compound; space group; functional; result
VZrTe4; C2/m; r²SCAN+rVV10; "average QTAIM charge of Zr 1.70 e; average QTAIM charge of V 1.17 e; average QTAIM charge of Te -0.72 e"
W2N3; Cm; DFT-r2SCAN; "average QTAIM charge of W 2.07 e; average QTAIM charge of N -1.38 e"
Y10RhAl3; P63/mmc; DFT-r2SCAN; "average QTAIM charge of Y 0.98 e; average QTAIM charge of Rh -3.01 e; average QTAIM charge of Al -1.99 e"
C5H9N2O8Yb; C2221; r²SCAN+rVV10; "average QTAIM charge of N -1.35 e; average QTAIM charge of H 0.28 e; average QTAIM charge of Yb 2.30 e; average QTAIM charge of C 1.64 e; average QTAIM charge of O -1.29 e"
Fe2Mg3Y2; Cmmm; DFT-r2SCAN; "average QTAIM charge of Y 1.39 e; average QTAIM charge of Mg 0.09 e; average QTAIM charge of Fe -1.53 e"
YGe; Pnma; DFT-r2SCAN; "average QTAIM charge of Y 1.52 e; average QTAIM charge of Ge -1.52 e"
Ag2O; Ibam; DFT-r2SCAN; "average QTAIM charge of Ag 0.50 e; average QTAIM charge of O -1.01 e"
SnSbO4; Cmmm; DFT-r2SCAN; "average QTAIM charge of Sn 2.56 e; average QTAIM charge of Sb 2.60 e; average QTAIM charge of O -1.29 e"
B32 InLi; -; DFT-r2SCAN; "average QTAIM charge of Li 0.87 e; average QTAIM charge of In -0.87 e"
CuAsP; P21/c; DFT-r2SCAN; "average QTAIM charge of Cu 0.25 e; average QTAIM charge of As -0.10 e; average QTAIM charge of P -0.15 e"
TiLaAs2; R-3m; DFT-r2SCAN; "average QTAIM charge of La 1.53 e; average QTAIM charge of Ti 1.51 e; average QTAIM charge of As -1.52 e"
BiSn3; Immm; r²SCAN+rVV10; "average QTAIM charge of Sn 0.03 e; average QTAIM charge of Bi -0.09 e"